Computed values

Within rev-vdW-DF2, the band of the O-H stretch of OH bonded to Hf and Si (one mode per cell) at the reacting site after the step O-H* + HfCl4 → O-HfCl3* + HCl on (OH + H)/Si(100)-(2×1) with one pair on every dimer and all pairs oriented alike along the row (cell covering 1.2 square nanometres) (remark: the product may have lower forms) is found to have an average interatomic distance in the bonds that stretch of 0.980 Å.
Within r²SCAN+rVV10, the band of the O-H stretch of hydrogen-bonded OH bonded to Si (the higher in wavenumber of 2 such; one mode per cell) at the reacting site after the step O-H* + SiMe2(NMe2)2 → O-SiMe2(NMe2)* + HNMe2 on α-cristobalite SiO2(101) with 4.9 single silanols per nm² (1.6 nm² cell) (remark: the product may have lower forms) is found to have an average interatomic distance in the bonds that stretch of 0.976 Å, an axial component of the bond's Cartesian interatomic force constant of 44.0 eV/Å² and a H-bond contact distance between H and O of 2.07 Å.